First-principles data

With r2SCAN, we obtain for zirconium silicon selenide (P4/nmm) a shear modulus G of 58 GPa and a Young's modulus of 141 GPa. Calculations on the niobium zinc silicide Nb$_4$ZnSi (P4/mcc) with r2SCAN yield a shear modulus G of 107 GPa and a Young's modulus of 269 GPa. Calculations on Pd2Cu2H (P4/mmm) with r2SCAN yield a shear modulus G of 59 GPa and a Young's modulus of 159 GPa. With r2SCAN+rVV10, we obtain for the cesium potassium aluminum antimonide Cs$_6$K$_3$AlSb$_4$ (P6$_3$/mmc) a shear modulus G of 9 GPa and a Young's modulus of 23 GPa. With r2SCAN, we obtain for the yttrium vanadium oxide YV$_3$O$_9$ (C222$_1$) a shear modulus G of 27 GPa and a Young's modulus of 68 GPa. With r2SCAN, we obtain for intermetallic Sc$_6$Co$_5$ (Immm) a shear modulus G of 50 GPa and a Young's modulus of 126 GPa. With r2SCAN, we obtain for the hafnium mercury carbide Hf$_3$HgC (Cmcm) a shear modulus G of 94 GPa and a Young's modulus of 234 GPa. With r2SCAN, we obtain for dibarium titanate (I4/mmm) a shear modulus G of 58 GPa and a Young's modulus of 148 GPa.